Simulation summary

r²SCAN+rVV10 gives MnCr2Te4 [Fd-3m, no. 227] a DOS(EF) of 0.072 per eV per atom.